Simulation summary

Within r²SCAN, PtPd3Fe4 (Pmma) is found to have a maximum ρλ over the transport axes of 11.9 ×10⁻¹⁶ Ω m² and a spin polarization of the current of 63 %.
Within r²SCAN, MgAg6Zn2 (C2/c) is found to have a maximum ρλ over the transport axes of 12.9 ×10⁻¹⁶ Ω m².
Within r2SCAN+rVV10, NbTiTe4 (C2/m) is found to have a maximum ρλ over the transport axes of 70.9 ×10⁻¹⁶ Ω m².
NiSr2B10 (Pbam) was studied in r²SCAN, where its maximum ρλ over the transport axes equals 167 ×10⁻¹⁶ Ω m².
Within r²SCAN, Hf5MnRh4 (P4/mmm) is found to have a maximum ρλ over the transport axes of 27.1 ×10⁻¹⁶ Ω m².
Within r2SCAN+rVV10, Ir3La8PTe4 (R-3m) is found to have a maximum ρλ over the transport axes of 37.9 ×10⁻¹⁶ Ω m².
CuFeYSi2 (I-4m2) was studied in r²SCAN, where its maximum ρλ over the transport axes equals 22.4 ×10⁻¹⁶ Ω m².
Within r²SCAN, GaRuY3 (Fmmm) is found to have a maximum ρλ over the transport axes of 26.6 ×10⁻¹⁶ Ω m².
Pd2Mg9Ca3 (Immm) was studied in r²SCAN, where its maximum ρλ over the transport axes equals 15.4 ×10⁻¹⁶ Ω m².
SrIr2SnSb (P4/nmm) was studied in r²SCAN, where its maximum ρλ over the transport axes equals 44.3 ×10⁻¹⁶ Ω m².
MgPd4Ga3 (R-3m) was studied in r²SCAN, where its maximum ρλ over the transport axes equals 18.7 ×10⁻¹⁶ Ω m².
CoScSi3 (Cmmm) was studied in r²SCAN, where its maximum ρλ over the transport axes equals 41.3 ×10⁻¹⁶ Ω m².
ordered Zr0.5Ti0.5Mn2 (C2/m) was studied in r²SCAN, where its maximum ρλ over the transport axes equals 52.8 ×10⁻¹⁶ Ω m².
Within r²SCAN, Ga2Pd2YBa (P-3m1) is found to have a maximum ρλ over the transport axes of 35.0 ×10⁻¹⁶ Ω m².
In2ZnPtBa (P4/nmm) was studied in r²SCAN, where its maximum ρλ over the transport axes equals 36.7 ×10⁻¹⁶ Ω m².
Within r²SCAN, ZnAu6Ca5 (Immm) is found to have a maximum ρλ over the transport axes of 19.5 ×10⁻¹⁶ Ω m².
Sc3AuZn (Cmcm) was studied in r²SCAN, where its maximum ρλ over the transport axes equals 74.3 ×10⁻¹⁶ Ω m².
Within r²SCAN, AlZnCu2S4 (I-42m) is found to have a maximum ρλ over the transport axes of 85.3 ×10⁻¹⁶ Ω m².
Sn2Ag2ScLa (P3m1) was studied in r²SCAN, where its maximum ρλ over the transport axes equals 124 ×10⁻¹⁶ Ω m².
Within r²SCAN, Pd2Ni2TiZr2As4 (Pm) is found to have a maximum ρλ over the transport axes of 252 ×10⁻¹⁶ Ω m².
Be5Rh6As (Cmmm) was studied in r²SCAN, where its maximum ρλ over the transport axes equals 12.5 ×10⁻¹⁶ Ω m².
Within r2SCAN+rVV10, PdSrBa (P3m1) is found to have a maximum ρλ over the transport axes of 55.8 ×10⁻¹⁶ Ω m².
Within r²SCAN, Nb3ScMg4N8 (R-3m) is found to have a maximum ρλ over the transport axes of 32.4 ×10⁻¹⁶ Ω m².
Al2CuIr2Ti2Mg (P-4m2) was studied in r²SCAN, where its maximum ρλ over the transport axes equals 24.6 ×10⁻¹⁶ Ω m².
Within r2SCAN+rVV10, ThSr3Te7 (Imm2) is found to have a maximum ρλ over the transport axes of 730 ×10⁻¹⁶ Ω m².
AlIr4La2Ge3 (P-4m2) was studied in r²SCAN, where its maximum ρλ over the transport axes equals 25.9 ×10⁻¹⁶ Ω m².
Within r²SCAN, ZnMnHf2 (P4/mmm) is found to have a maximum ρλ over the transport axes of 16.3 ×10⁻¹⁶ Ω m² and a spin polarization of the current of -5 %.
Pt4La2Ge3As (P-4m2) was studied in r²SCAN, where its maximum ρλ over the transport axes equals 29.9 ×10⁻¹⁶ Ω m².
SnRu2Mg2Ge (P4mm) was studied in r²SCAN, where its maximum ρλ over the transport axes equals 137 ×10⁻¹⁶ Ω m².
Zn5Co6Ge (P2/m) was studied in r²SCAN, where its maximum ρλ over the transport axes equals 14.0 ×10⁻¹⁶ Ω m² and its spin polarization of the current equals 65 %.
Sc2PdCuIn4 (Amm2) was studied in r²SCAN, where its maximum ρλ over the transport axes equals 25.9 ×10⁻¹⁶ Ω m².
Within r²SCAN, TaNbSb4 (Cm) is found to have a maximum ρλ over the transport axes of 142 ×10⁻¹⁶ Ω m².